[RPBE] hexagonal HfZr₂N₃ in #187 (remark: doubtful: it includes the strain energy of another functional's geometry): formation energy from the elements = -1.51 eV/atom
[PET-OMat-S (machine-learned potential)] orthorhombic Ta₂O₅ in #25, -3.6% uniaxial strain parallel to [010]: total energy per atom referenced to zero strain = 11.62 meV per atom, uniaxial stress σ (positive in tension) = -8.401 GPa
[PBE0@PBE] hexagonal CaBe₃O₄ in #190: calculated direct band gap = 6.202 eV
[GGA-PBEsol] rhombohedral HgNO₃ in #160 (remark: without LO-TO splitting): highest optical phonon frequency at Γ = 1266 cm^-1
[GGA-PBEsol] cubic K₃BiCl₆ in #225: formation energy from the elements = -1.57 eV/atom
[rev-vdW-DF2] trigonal SnMoTe₄ in #156: electronic density of states near the Fermi level (within about 0.2 eV) = 0.628 states/eV per atom
[MACE-MPA-0 (machine-learned potential)] Ga3AlN4 in Pm, +3% shear strain between [010] and [001]: total energy per atom referenced to zero strain = 3.310 meV per atom, shear stress component = 3.099 GPa
[r²SCAN] Mg2Cd4S3Se3 in P3m1, on the lattice of Mg2Zn4S3Se3: average nearest-neighbour interatomic distance = 2.406 Å, average distance from the Cd site to its 4 nearest neighbors = 2.448 Å